When the gas-phase dissociation Mo(iPrCp)2H2 → Mo(iPrCp)2H + H is calculated with r²SCAN-D4//ωB97X-D3(BJ) (remark: not checked against measurements), the bond dissociation energy at 0 K is 2.78 eV.
We ran ωB97X-D3(BJ) on gaseous TiF4(CO)⁺ (doublet, in loosely held pieces, cation of: carbonyltetrafluorotitanium) (remark: DFT may falsely share the charge between the ion's pieces) and found that its Ti Hirshfeld charge is 0.98 e, its least positive Hirshfeld partial charge among the fluorine atoms is -0.13 e, its Hirshfeld charge of the most positive fluorine atom is -0.02 e, its Ti Hirshfeld spin population is 0.03, its min. Hirshfeld spin on one F atom is 0.00 and its max. Hirshfeld spin on any one F atom is 0.24.
When anatase-phase TiO₂ in which 1 Lu and 1 Ta replace Ti atoms in a cell of 8 formula units (lowest-energy configuration found, zero stress, space group P2, axes of the ideal anatase cell with a ≤ b) is calculated with PBEsol on r²SCAN+rVV10 geometries (remark: this method missed its lab check; its symmetry isn't settled), the ion-clamped dielectric constant in the a direction is 6.13, the relative permittivity at optical frequencies for E ∥ b is 6.13 and the high-frequency relative permittivity parallel to the c axis is 5.56.
We ran PBEsol on r²SCAN geometries on an extra Mg atom in porous organosilicate glass (SiCOH) with two methyl groups to three Si (mean over cells' lowest sites) (remark: not checked against measurements; the glass is a bond-switching model) and found that its (2+/0) transition level above the valence band is 3.02 eV.
We ran HSE06 ΔSCF on r²SCAN geometries on a Zn atom (neighbours O at 1.95, 2.03, 2.03 and 2.06 Å; nearest metal In at 2.97 Å; 3.75 Å from the defect) at an O vacancy (charge +2; the missing O was bonded to 4 In; nearest metals In at 1.8 Å, In at 2.2 Å, In at 2.2 Å, In at 2.8 Å and In at 3.6 Å) in In-Ga-Zn oxide (amorphous, 5:1:6 metal atomic ratio) (remark: not checked against measurements; a learned potential made the glass; includes a lasting rearrangement of the glass; without the cell's charged background, about 0.2 eV higher per unit of positive charge) and found that its Zn 2p core-level shift (CLS) from the mean Zn binding energy in the pristine film is 0.62 eV.
We ran r²SCAN with half a core hole on an O atom (neighbours Ga at 1.92 Å (which has 4 O), Ga at 1.96 Å (5 O), Zn at 1.99 Å (4 O), In at 2.27 Å (6 O)) in In-Ga-Zn oxide (amorphous, 4:1:1 metal atomic ratio) (pristine structure from quench run 4, 1 eV line broadening, absolute energy scale set by the measured peak of ZnO) (remark: not checked against measurements; a learned potential made the glass) and found that its absorption cross-section at the only O K-edge peak is 1.56 Mb.
When the Os_Al defect in sapphire (aluminium oxide) (net magnetization 2 μB (q = +3), 3 μB (q = +2)) is calculated with HISS (remark: such values missed their lab check), the ΔE_rel at q = +3, initial geometry q = +2 is 1.10 eV, the electron–phonon coupling strength (Huang–Rhys factor) in charge state +3, from the geometry of charge state +2 is 14, the ħω_eff, charge state q = +3, along the +3/+2 configuration coordinate is 70 meV, the ΔE_rel at q = +2, initial geometry q = +3 is 1.23 eV, the electron–phonon coupling strength (Huang–Rhys factor) in charge state +2, from the geometry of charge state +3 is 15 and the ħω_eff, charge state q = +2, along the +3/+2 configuration coordinate is 72 meV.
We ran r²SCAN+rVV10 on the reaction H* + H* → H2(g) (recombinative desorption) at two neighbouring top atoms (Ga-H and Ga-H) on H-covered GaN(0001), strained by −1.5% in its plane (3/4 ML H, 1.02 nm² supercell) and found that its ZPE contribution to the activation energy is -0.08 eV and its change in the reaction energy on including ZPE, with the products fully separated is -0.14 eV.
We ran harmonic transition-state theory on r²SCAN+rVV10//rev-vdW-DF2 on the surface reaction CH₂CHOH_ads → CH₂COH_ads + H_ads on single-crystal Ni(111) (remark: the same calculation in rev-vdW-DF2 missed its lab check on barriers) and found that its log10 of the forward rate constant in s⁻¹ at 200 °C is 9.1, its log10 of the forward rate constant in s⁻¹ at 300 °C is 9.8, its log10 of the forward rate constant in s⁻¹ at 400 °C is 10.2, its log10 of the reverse rate coefficient in s⁻¹ per surface site at 300 °C, for unit coverages of the reacting species is 8.2 and its log10 of the fraction of gas-phase collisions with the surface that lead to reaction at 300 °C is 0.0.
When As in place of one Si atom 5.1 Å below the Si-terminated C49-TiSi2(021) surface (axes a < c < b) is calculated with BEEF-vdW on rescaled rev-vdW-DF2 geometries (remark: the same calculation in rev-vdW-DF2 missed its lab check on pure metals; the real surface would probably be partly covered by its own adatoms), the substitutional impurity formation energy (μ_As set by gaseous AsH₃ minus 3/2 H₂, μ_Si by bulk solid Si) is -0.31 eV.
When an O atom (bonded to 4 In; to 3 In and 1 Zn without the defect; 3.42 Å from the defect) at interstitial H (charge -1; as a hydroxyl; nearest metals Ga at 2.4 Å, In at 2.4 Å, In at 2.7 Å, Ga at 2.9 Å and In at 2.9 Å) in amorphous In-Ga-Zn oxide (In:Ga:Zn = 5:1:3) is calculated with LAK on r²SCAN geometries (remark: such values missed their lab check; a learned potential made the glass; the structure isn't a minimum in HSE06; metals trap two of the electrons, and in HSE06 such forms are almost never as stable as charge +1; includes a lasting rearrangement of the glass), the C_Q (e²qQ/h) of ¹⁷O is -1.92 MHz.
We ran r2SCAN meta-GGA on an O atom (bonded to 2 In, 1 Ga and 1 Zn; 3.92 Å from the defect) at interstitial H (charge +1; as a hydroxyl; nearest metals Ga at 2.3 Å, Zn at 2.4 Å, Zn at 2.5 Å, Ga at 2.6 Å and Zn at 3.2 Å) in InGaZnO₄ (amorphous, quench rate = 3 K/ps) (remark: such values missed their lab check; a learned potential made the glass; the sign means little, as η is near 1) and found that its C_Q (e²qQ/h) of ¹⁷O is 2.43 MHz and its η (EFG) is 0.97.
We ran ωB97M-V//ωB97X-D3(BJ) on the gas-phase oxygen atom transfer reaction WO₃ + CO → WO₂ + CO₂ (remark: this method missed its lab check on transition metals' reaction enthalpies; spin-contaminated) and found that its 298 K reaction enthalpy is 42.9 kJ mol⁻¹, its Gibbs free energy change for the reaction at 100 °C and 1 bar is 43.1 kJ mol⁻¹, its Gibbs free energy change for the reaction at 200 °C and 1 bar is 43.4 kJ mol⁻¹, its Gibbs free energy change for the reaction at 300 °C and 1 bar is 43.8 kJ mol⁻¹ and its Gibbs free energy change for the reaction at 400 °C and 1 bar is 44.3 kJ mol⁻¹.
When an In atom (bonded to 5 O at 2.09 to 2.15 Å) in In-Ga-Zn oxide (amorphous, 2:1:2 metal atomic ratio) (melt-quench model no. 4, without defects) is calculated with LAK on r²SCAN geometries (remark: such values missed their lab check, which had only other elements; a learned potential made the glass), the ¹¹⁵In quadrupole coupling C_Q (eQV_zz/h) is 193 MHz.
We ran r²SCAN-D4//ωB97X-D3(BJ) on gaseous InH3(AsH3) (name: (arsine)trihydridoindium) (remark: not checked against measurements) and found that its VIE is 9.54 eV, its adiabatic ionisation energy (cation relaxes to weakly associated fragments) is 7.33 eV, its adiabatic electron affinity (EA_a) is 0.53 eV and its anion VDE is 1.41 eV.
We ran r²SCAN+rVV10 on hydroxylated monoclinic HfO2(-111), with 2.3 terminal OH and 2.3 bridging OH per nm² (1.31 nm² cell) and found that its highest occupied energy level in the top half of the slab with respect to vacuum is -7.01 eV and its lowest empty level of the top half of the slab, measured from vacuum is -2.14 eV.
We ran DFT (PBEsol) on wz-Zn₀.₆₇Mg₀.₃₃O with Zr and compensating vacancies on 4.17% and 4.17% of the cation lattice sites, respectively (single-domain, fully relaxed Zn₂₈Mg₁₆Zr₂O₄₈ supercell, one special quasi-random structure) (remark: the same calculation in r2SCAN+rVV10 missed its lab check) and found that its piezoelectric modulus d33 is 28.8 pm/V, its piezoelectric modulus d31 is -11.1 pm/V, its piezoelectric modulus d15 is -8.9 pm/V and its d33,f of a substrate-clamped film along the c axis is 12.66 pm/V.
We ran TASK on O-deficient site (V_O) with added H close to the a-HfO₂/a-In₃GaZn₂O₈ interface (0.1 Å into the a-HfO₂ from interface 1) (remark: one site in one model; a metastable level in HSE06; the glass itself may hold the carrier; the passivant doesn't stay bonded at the defect; includes a wider rearrangement of the stack; the same calculation in HSE06 missed its lab check) and found that its +2/+1 trap level above the valence band edge of amorphous In₃GaZn₂O₈ is 1.58 eV.
We ran r²SCAN+rVV10 on the reaction [S]* + SiH(NMe2)3 → NMe2* + [S]SiH(NMe2)2* (SiH(NMe2)3 = tris(dimethylamino)silane) at a full inhibitor layer of butanethiol (bound by BuSH → C4H9* + S* + ½ H2; 2.7 per nm²) on clean W(110) surface (1.48 nm² supercell) (remark: an unconfirmed saddle) and found that its Bader charge of the reacting W atom at the transition state is 0.46 e, its Bader charge of the reacting S atom at the transition state is -1.00 e, its Bader charge of the reacting Si atom at the transition state is 2.70 e and its Bader charge of the reacting N atom at the transition state is -1.14 e.
We ran rev-vdW-DF2 on solid W(C4H6F3O)4O (C4H6F3O has SMILES CC(C)([O-])C(F)(F)F) (molecular crystal, space group C2/c, 2 formula units per primitive cell) (remark: this method missed its lab check on differences between like compounds; melting and decomposition are ignored; this method overstates metal-organics' vapor pressures, on average over tenfold; a very soft mode may overstate the entropy and pressure; this functional's sublimation energies depend on the pseudopotentials) and found that its log10 vapour pressure (Pa) at 25 °C is -4.2, its log10 vapour pressure (Pa) at 100 °C is 0.1, its log10 vapour pressure (Pa) at 150 °C is 2.2, its log10 vapour pressure (Pa) at 200 °C is 3.7 and its temperature at which the vapour pressure of the solid reaches 1 Torr is 422 K.
We ran r²SCAN-D4//ωB97X-D3(BJ) on the gas-phase dissociative ionization e⁻ + NbOBr3 → NbOBr2 + Br⁺ + 2 e⁻ (remark: not checked against measurements) and found that its 0 K thermochemical threshold energy is 15.77 eV.
When Ag self-diffusion along the Σ11 (113)[1-10] symmetric tilt grain boundary in fcc Ag is calculated with DFT (PBEsol) (remark: the same calculation in r2SCAN missed its lab check), the Em^vac along [1-10] for Ag is 0.23 eV, the Em^vac along [33-2] for Ag is 0.66 eV and the diffusion barrier of the Ag self-interstitial along [1-10] is 0.38 eV.
When the initial uptake of (1-ethyl-1,4-cyclohexadiene)(ethylbenzene)ruthenium after the inhibitor pyridine (100 Pa; a full layer wherever it stays) on clean TiN(100) vs. a-SiO₂ with 4.1 OH/nm² (precursor partial pressure 10 Pa) is calculated with transition-state theory on r²SCAN+rVV10 (no better than guessing on published processes) (remark: this method missed its lab check on sticking probabilities; first steps on ideal surfaces, not a film's selectivity; one patch of a glass that a learned potential made; the limits are for a further step that takes 1 s or no time; the reference surface relaxed to a lower form; the slab has a lower form; this approach missed its lab check on selectivity; uptake on SiO2 is rough; uptake on TiN(100) may be too low), the lower bound of log10 of the TiN(100)-to-SiO₂ uptake-rate ratio at 150 °C is -71.8, the lower bound of log10 of the TiN(100)-to-SiO₂ uptake-rate ratio at 250 °C is -58.9, the lower bound of log10 of the TiN(100)-to-SiO₂ uptake-rate ratio at 350 °C is -49.5, the log10(r_TiN(100)/r_SiO₂) upper bound (150 °C) is -67.4, the log10(r_TiN(100)/r_SiO₂) upper bound (250 °C) is -51.7 and the log10(r_TiN(100)/r_SiO₂) upper bound (350 °C) is -41.9.
When the Asᵢ defect in orthorhombic zirconium oxide [#29] is calculated with DD-RSH-CAM (remark: a lower state may be missing; this method missed its lab check), the (3+/+) transition level above the valence band is 3.95 eV and the (3+/+) transition level below the conduction band is 2.52 eV.
When O trapped at a vacancy of Si in Ni3Si [Pm-3m] (O next to 4 Ni, including the vacancy's formation, O taken from H2O with release of H2, removed Si referred to the pure element) is calculated with PBEsol on rescaled r²SCAN geometries (remark: not checked against measurements), the E_sol (no ZPE) is 6.23 eV and the heat of solution with the ZPE correction calculated in r2SCAN is 6.00 eV.
We ran HSE06 on r²SCAN geometries on an O atom (bonded to 3 Ga at 1.87 to 1.98 Å) in amorphous Ga₂O₃ (a-Ga₂O₃) (melt-quench model no. 4, without defects) (remark: such values missed their lab check; a learned potential made the glass) and found that its C_Q (e²qQ/h) of ¹⁷O is 5.10 MHz.
When the aqueous cleavage of the Ge-Si bond of Ge(OSiH3)3-SiH3 (a cluster model of SiGe under its native oxide) by OH⁻ (3 further explicit waters, etchant at 1 mol/L, associative path) is calculated with r²SCAN-D4/SMD//B3LYP-D4 (remark: this method missed its lab check), the G(reactant complex) − G(separated reactants) at 25 °C is 35.1 kJ mol⁻¹, the Gibbs free energy of the first intermediate (adduct) relative to the separated reactants at 25 °C is -16.1 kJ mol⁻¹, the relative free energy of TS2 at 25 °C (Ge-Si cleavage, separated reactants taken as zero) is 93.4 kJ mol⁻¹, the Gibbs free energy of the second intermediate (bond cleaved, new group on the central atom) relative to the separated reactants at 25 °C is 86.7 kJ mol⁻¹, the Gibbs free energy change at 25 °C from the isolated reactants to the third transition state (transfer of hydrogen) is 79.3 kJ mol⁻¹ and the G_rel of the product complex (25 °C, reference: infinitely separated reactants) is -51.5 kJ mol⁻¹.
We ran B2GP-PLYP-D3(BJ)//ωB97X-D3(BJ) on the gas-phase dissociative electron attachment e⁻ + MoO2Cl2(OH2) → MoO2Cl(OH2) + Cl⁻ (remark: not checked against measurements) and found that its 0 K thermochemical threshold energy is 0.26 eV.
When interstitial Mo in BN [F-43m] is calculated with r²SCAN with HSE06 band edges (remark: a lower state may be missing; a charge may not be stable), the lower limit of the stable charge states is -2 e.
When wurtzite AlN with Mg on 16.7% of the cation sites and Hf on 16.7% of the cation sites ((0001) film at +1% biaxial strain, one quasi-random Al32Mg8Hf8N48 cell) is calculated with r2SCAN meta-GGA (remark: the same calculation in r2SCAN+rVV10 missed its lab check), the in-plane optical dielectric constant (perpendicular to c) is 4.76 and the εzz^∞ (z ∥ c) is 5.01.
We ran PBEsol + SOC + Landauer transport on the Σ9 (5 5 11)/(1 1 13)[1-10] asymmetric tilt grain boundary in fcc Ir (remark: the same calculation in r2SCAN missed its lab check) and found that its area-normalized resistance is 0.601 fΩ m², its average probability that an electron coming from the (5 5 11) grain is reflected is 53.4 %, its average probability that an electron coming from the (1 1 13) grain is reflected is 53.7 % and its ballistic Landauer conductance per unit area is 0.8907 ×10¹⁵ S/m².
When wurtzite AlN with Zn on 12.5% of the cation sites and W on 4.17% of the cation sites (stress-free, one quasi-random Al40Zn6W2N48 cell, single domain) is calculated with r2SCAN meta-GGA (remark: not checked against measurements), the elastic stiffness C11 is 362 GPa, the elastic stiffness C12 is 134 GPa, the elastic stiffness C13 is 107 GPa, the elastic stiffness C33 is 324 GPa and the elastic stiffness C44 is 105 GPa.